First-principles data

CuCo2O4 (R3m) by r2SCAN => ΔEf -1.1 eV per atom